crystal & space group & case & method & anisotropic Migdal–Eliashberg critical temperature T$_{c}$ (r²SCAN, SOC-corrected where applicable) [K] \\
\hline
Zr3TiN4 & R-3m & - & anisotropic Eliashberg theory in r2SCAN & 13.7 \\
YMgIn & P6$_{3}$/mmc, #194 & - & anisotropic Eliashberg theory in r2SCAN & 0.0 \\
Nb$_{8}$Tc & I4/mmm, #139 & - & anisotropic Eliashberg theory in r2SCAN & 12.3 \\
indium(I) selenide & P-3m1, #164 & - & anisotropic Eliashberg theory in r2SCAN & 2.4 \\
TiCr2 & Fd-3m & - & anisotropic Eliashberg theory in r2SCAN & 0.0 \\
V$_{2}$BC & Cmcm, #63 & - & anisotropic Eliashberg theory in r2SCAN & 9.3 \\
Sc2N & Fd-3m & spin-orbit: if heavy & anisotropic Eliashberg theory in r2SCAN & 0.3 \\
Nd$_{3}$Mg$_{4}$In$_{4}$ & Immm, #71 & - & anisotropic Eliashberg theory in r2SCAN & 0.0 \\